DFT results

Calculations on cubic Kr [Fm-3m] (at p = 4 GPa) with MS0 (remark: doubtful) yield a harmonic average of the effective mass of holes over crystal directions of 1.266 m_e. Calculations on Cu2GaAlTe2Se2 [C2] with mBEEF yield a harmonic average of the effective mass of holes over crystal directions of 0.267 m_e.